First-principles data

At the HSE06@PBE level, ordered Ga0.5Al0.5As (space group P3m1) shows a theoretical E_gap of 1.72 eV. At the GGA-PBEsol level, Sc2In2AlN5 (space group R3m) (+1.6% biaxial strain in the (0001) plane) shows a volume per atom of 11.4 A^3/atom. According to PBE+D3(BJ), Re2S3Se (space group P3m1) (on the lattice of W2S3Se) has a N(E) within ~0.2 eV of E_F of 0.777 states/eV per atom, a spin polarization P close to the Fermi level of 14.81 % and a largest atomic spin magnetic moment of 0.310 μ_B. At the PBE+U level, CaMn3Co4O12 (space group Im-3) shows a lattice parameter along the a axis of 7.335 Å. According to GGA-PBE, In5PAs2Sb2 (space group Imm2) (+1.5% equibiaxial strain in (001)) has a strain energy of 2.778 meV/atom and an average in-plane normal stress (+ tensile, − compressive) of 0.915 GPa. According to PET-OMat-S (machine-learned potential), manganese ditelluride (space group Pa-3) (lattice parameters set to RuTe2 values) has a G_H of 58.37 GPa, a Hill Young's modulus E_H of 122.0 GPa, an elastic modulus C11 of 129.3 GPa, an elastic modulus C12 of 2.28 GPa, an elastic modulus C44 of 55.16 GPa and a ν_H of 0.045. According to MACE-MPA-0+D3(BJ) (machine-learned potential), AgCuCl2 (space group P3m1) (+3.6% (0001) biaxial strain, out-of-plane dimension fixed) has a lowest zone-center optical phonon frequency (negative if imaginary) of 31.77 1/cm. According to GGA-PBE, Zr2Nb6C3N5 (space group P3m1) (-3% biaxial strain in the (0001) plane) has a volume per atom of 11.2 A^3/atom. According to TPSS, AlMo3 (space group R-3m) has a N(E) within ~0.2 eV of E_F of 0.819 states/eV per atom and a ⟨v_F⟩ of 4.291 10⁵ m/s. At the GGA-PBEsol level, TiPt3Al6 (space group Amm2) (at p = 5 GPa) shows a lattice parameter along the a axis of 4.516 Å, a lattice parameter b of 4.529 Å, a unit cell dimension c of 14.04 Å, a crystallographic density D_x of 9.193 g/cm3, a mean distance to the closest neighbouring atom of 2.605 Å and an average of the 14 shortest interatomic distances from the Pt site of 2.841 Å. At the PET-OMat-S+D3(BJ) (machine-learned potential) level, a 2D slab of ordered W0.5Mo0.5S2 (ε = +3.2% along the shortest lattice translation, zero transverse strain) shows a strain energy of 11.24 meV/atom and a σ_2D (uniaxial, tensile positive) of 3.759 N/m. At the r²SCAN level, In8AsPSb6 (space group Imm2) (uniaxial strain ∥ [100]: +1.5%, transverse dimensions constant) shows a mean distance to the closest neighbouring atom of 2.734 Å, a min. Sb–1NN distance of 2.797 Å and a d_max from Sb to its first coordination shell of 2.866 Å. According to rev-vdW-DF2, Ta2W2Mo (space group Fmm2) (-0.8% uniaxial strain along [001]) has a N(E) within ~0.2 eV of E_F of 0.560 states/eV per atom, a strain energy of 0.956 meV/atom and a uniaxial stress (+ tensile, − compressive) of -2.215 GPa. According to GGA-PBE, AuCuSnBi (space group P2/m) (ε_[010] = +0.8%, uniaxial) (remark: doubtful) has a uniaxial stress (+ tensile, − compressive) of 0.383 GPa. At the LDA level, YAl2N3 (space group Cmc21) shows an average electron effective mass of 0.57 m_e. At the GGA-PBE level, yttrium chromite (space group R-3c) (-1% equibiaxial strain in (0001)) shows a perpendicular strain ε_⊥ along the (0001) normal of 0.945 %.